Calculations on the reaction MoH2(EtCp)2* → MoH(EtCp)2* + H* on Mo(110) with RPBE//rev-vdW-DF2 (remark: this method puts whole depositions too far uphill) yield a reaction energy with each species adsorbed separately of 0.01 eV.

With ωB97M-V//r²SCAN+rVV10, we obtain for the reaction RuO2(OH)(μ-O)* + H2 → RuHO2(μ-O)* + H2O on methylated amorphous SiO2 (a model of SiOCH), with 2.8 Si-CH3 and 1.4 OH per nm², carrying the product of C-H* + RuO4 → C-(RuO4·H)* (in-plane cell area 1.45 nm²) (remark: not checked against measurements; one patch of a glass that a learned potential made; the gaseous product is hardly bound there; the slab may have a lower form) an E(adsorbed products) − E(separated reactants) of 0.16 eV.

With optB88-vdW//r²SCAN+rVV10, we obtain for the reaction O-H* + HfCl4 → O-HfCl3* + HCl at a full inhibitor layer of (dimethylamino)trimethylsilane (bound by SiMe3(NMe2) + H* → SiC3H9* + C2H7N; 2.5 per nm²), less one molecule per cell, on amorphous HfO<sub>2</sub> with 6.7 OH/nm² (in-plane cell area 1.19 nm²) (remark: not checked against measurements; one patch of a glass that a learned potential made; other bonds change too) a reaction energy between isolated reactants and isolated products of -0.86 eV.

With rev-vdW-DF2//r²SCAN+rVV10, we obtain for the reaction MoO2Cl2 → MoO2Cl* + Cl* at a full inhibitor layer of aniline (bound by aniline → C6H6N* + ½ H2; 2.0 per nm²), less one molecule per cell, on W(110) (clean surface) (in-plane cell area 1.48 nm²) (remark: not checked against measurements) an E(adsorbed products) − E(separated reactants) of -4.91 eV.

Calculations on the reaction Ti(CH3CH(CH3)O)2(NH3)* → Ti(CH3CH(CH3)O)2* + NH3* on N/Ti-terminated TiN(100) with r²SCAN+rVV10//rev-vdW-DF2 (remark: this method puts whole depositions too far uphill) yield a reaction energy with each species adsorbed separately of -0.02 eV.

With r²SCAN+rVV10, we obtain for the reaction Si-H + HBr → Si-Br + H2 of one molecule with one Si-H bond in hydrogenated amorphous silicon carbonitride (SiCN:H) with 39% H (modelled as Si36N22C28H54) (at one 1.5 Å bond picked as typical, with the attacked Si bonded to 1 H, 1 N and 2 C, and the leaving H to 1 Si) (remark: this method missed its lab check on reaction energies; the glass is a bond-switching model) a reaction energy (relative to the gas-phase molecule and pristine glass, by-product in the gas phase, negative if exothermic) of -1.03 eV.

Calculations on the bimolecular surface reaction of Al(CH3)3 and RuCl4 adsorbates to Al(CH3)3Cl and RuCl3 adsorbates on the (0001) face of ruthenium with optB88-vdW//rev-vdW-DF2 (remark: this method puts whole depositions too far uphill; a bond is so stretched that an adsorbate may be little more than its pieces) yield a reaction energy with each species adsorbed separately of -0.29 eV.

With rev-vdW-DF2, we obtain for the reaction CH2CHCCH* → CH2CHCC* + H* on Si-terminated PtSi(011) (axes b < a < c) (remark: not checked against measurements; the surface itself rearranges) a reaction energy with each species adsorbed separately of 0.69 eV.

Calculations on the H-transfer step from adsorbed CNH<sub>2</sub> to the Ni(111) surface, CNH<sub>2</sub>* → CNH* + H* with RPBE//rev-vdW-DF2 (remark: not checked against measurements) yield a reaction energy with each species adsorbed separately of 0.16 eV.

Calculations on the etch step (*Ge)(*GeH)(*Si)SiH + H2O2(g) → (*Ge)(*GeH)SiH(OH) + *Si(OH) (H2O2 breaking the Si-Si back bond) on hydrogen-passivated Si<sub>0.5</sub>Ge<sub>0.5</sub>(100)-2×1 surface with a single H bonded to every dimer atom (initial d(Si–H) = 1.49 Å, d(Si–Si) = 2.36 Å, d(Si–Ge) = 2.40 and 2.45 Å at the reacting Si, 2.36 Å bond cleaved, 1.22 nm² supercell) with r²SCAN+rVV10 (remark: not checked against measurements; one random arrangement of the alloy) yield a ΔE (separated reactants → product) of -4.29 eV.

With optB88-vdW//rev-vdW-DF2, we obtain for the elementary step MoI<sub>2</sub>(ads) + H(ads) → MoI(ads) + HI(ads) on the Si-terminated (110) surface of Mo<sub>3</sub>Si (remark: this method puts whole depositions too far uphill) a reaction energy with each species adsorbed separately of 1.39 eV.

With r²SCAN+rVV10//rev-vdW-DF2, we obtain for HCOOH* dissociation into HCO* and OH* on Rh(111) (remark: not checked against measurements; the slab's lower magnetic state isn't used) a reaction energy with each species adsorbed separately of -0.22 eV.

Calculations on the reaction Ti(CH3)Cp2* → Ti(CH3)(Cp)* + (Cp)* on Si-terminated C54-TiSi2(111) with RPBE//rev-vdW-DF2 (remark: this method puts whole depositions too far uphill; the surface itself rearranges) yield a reaction energy with each species adsorbed separately of 0.46 eV.

With RPBE//rev-vdW-DF2, we obtain for MoOI<sub>2</sub>(a) → MoI<sub>2</sub>(a) + O(a) on the Si-terminated (112) face of the tetragonal polymorph of MoSi<sub>2</sub> (remark: this method puts whole depositions too far uphill) a reaction energy with each species adsorbed separately of -0.72 eV.

Calculations on the reaction Ru(cyclo[CCHCHCHCH])(Cp)* → Ru(Cp)* + cyclo[CCHCHCHCH]* on Al-terminated RuAl(100) with rev-vdW-DF2 (remark: this method puts whole depositions too far uphill) yield a reaction energy with each species adsorbed separately of 0.02 eV.

With HSE06-D3(BJ)//r²SCAN+rVV10 with a ωB97M-V cluster correction, we obtain for the etch step (*Si)SiH2Cl → *SiCl + SiH2(g) (SiH2 leaving) on (111)-oriented silicon in which every top surface atom carries one H atom (A<sub>cell</sub> = 1.15 nm²) (remark: r2SCAN+rVV10 missed its lab check on desorption) a reaction energy for infinitely separated products of 2.69 eV.